AlMe2Cl adsorbed on fluorinated β-Ga2O3(010), with 2.9 terminal F and 8.7 bridging F per nm², coverage 0.73 per nm², intact
functional: RPA@PBEsol//r2SCAN+rVV10
remark: not checked against measurements; counts from the monomer, though the vapour can be largely dimers; the surface is metastable, as it has a lower form; at best metastable, as a reacted form is lower in r2SCAN+rVV10
adsorption energy (negative if bound): -2.01 eV

vapor-phase conversion of Rh(CH$_2$CHCH$_2$)(CO)$_2$ and BH$_3$ into RhH(CO)$_2$ and BH$_2$CH$_2$CHCH$_2$ by exchange of ligands
functional: PW6B95-D3(BJ)//ωB97X-D3(BJ)
remark: not checked against measurements
reaction enthalpy ΔH$_r$ (298 K): 89.3 kJ mol⁻¹

amorphous In-Zn mixed oxide with a molar In-to-Zn ratio of 1:3, O atom (bonded to 2 In and 2 Zn; 2.67 Å from the defect) at interstitial H (charge -1; as H on metal; nearest metals Zn at 1.6 Å, Zn at 1.9 Å, In at 2.7 Å, Zn at 2.9 Å and Zn at 2.9 Å)
functional: HSE06 on r2SCAN geometries
remark: such values missed their lab check; a learned potential made the glass; usually not the lowest form at this charge; includes a lasting rearrangement of the glass
¹⁷O quadrupolar coupling constant C_Q: -2.25 MHz

amorphous Al$_2$O$_3$ with 7.2 OH per 100 Å² of surface, methoxytrimethylsilane adsorbed, 1.11 nm² cell
functional: optB88-vdW//r2SCAN+rVV10
remark: not checked against measurements; one patch of a glass that a learned potential made; the slab has a lower form
molecular adsorption energy (negative if bound): -1.27 eV

cleavage of the Si–H bond in SiH(SiH$_3$)$_2$-H (Si cluster model) by aqueous OH⁻, 4 further explicit waters, etchant at 1 mol/L, associative path
functional: LC-ωPBE-D3(BJ)/SMD//B3LYP-D4
remark: this method missed its lab check
Gibbs energy change ΔG for forming the prereaction complex from the separated reactants at 25 °C: 29.6 kJ mol⁻¹
first transition-state free energy referenced to the reactants at infinite separation (silicon–oxygen bond formation, 25 °C): 51.3 kJ mol⁻¹
relative free energy ΔG of the adduct IM1 at 25 °C (separated reactants taken as zero): 44.4 kJ mol⁻¹
relative free energy of TS2 at 25 °C (Si-H cleavage, separated reactants taken as zero): 75.2 kJ mol⁻¹
Gibbs free energy change at 25 °C from the separated reactants to the second intermediate, with the bond broken and a new group bonded to the central atom: 66.2 kJ mol⁻¹
free energy of the product complex with respect to the isolated reactants at 25 °C: -50.9 kJ mol⁻¹

thermal atomic layer deposition of rhodium on Rh(211) from rhodium acetylacetonate (Rh(acac)3) and H$_2$, doses: 10 Pa for 2 s then 100 Pa for 10 s, with 5 s purges, acac: acetylacetonate
functional: a mean-field microkinetic model on rev-vdW-DF2 (worse than guessing on published processes)
remark: this model missed its lab check; every site acts as a step edge in the model; the model has no sink for the precursor's carbon, so any that stays limits growth; saturation is unsure, as dense layers rebuild the surface; the precursor may go on decomposing, so the real window may end far lower; the film may be impure
lower bound of the atomic layer deposition temperature window, scanned over 50–400 °C: 200 °C

low-density a-InGaZnO$_4$ (ρ = 5.53 g/cm³), O atom (of a hydroxyl; neighbours In at 2.09 Å (which has 5 O), In at 2.14 Å (6 O), In at 2.52 Å (7 O); H at 0.996 Å; 1.0 Å from the defect) at interstitial H (charge +1; as a hydroxyl; nearest metals Zn at 2.5 Å, In at 2.6 Å, In at 2.6 Å, In at 2.7 Å and Ga at 2.9 Å)
functional: LAK on r2SCAN geometries
remark: such values missed their lab check; a learned potential made the glass
¹⁷O quadrupolar coupling constant C_Q: -4.33 MHz
EFG tensor asymmetry: 0.75

bixbyite In$_2$O$_3$ [Ia-3], $\mathrm{C_{O}}$ defect, charge +4, C relaxed off the site, like an interstitial beside a vacancy, no free-carrier scattering, 1e20 defects/cm³
functional: PBEsol (partly with r2SCAN force constants) + T-matrix and Boltzmann transport
remark: the same calculation in r2SCAN missed its lab check on dopants that give free carriers; the change in the bonds probably reaches beyond the atoms calculated; rough, as an atom is too loosely held to be harmonic
LTC at room temperature with the defect modelled solely by its mass difference ΔM: 12.8 W/(m K)